Simulation summary

r2SCAN+rVV10 run on single Cu adatom on the bare anatase TiO2(101) surface finished: shortest interatomic distance to O at the equilibrium adsorption site (lowest in energy) = 1.87 Å, had at the global-minimum site (zero at the clean surface's outermost atom) = 0.42 Å, Bader charge in the most favourable adsorption site = 0.73 e, size of the adatom's Hirshfeld spin moment at its lowest-energy binding site = 0.00 Bohr magnetons